Calculated properties

TiTaS4 (P-3m1); DFT (LDA); density of states N(E) averaged over approximately EF ± 0.2 eV 0.355 states/eV per atom
NaBiTe2 (R-3m); DFT-PBE; computed Eg^dir 1.320 eV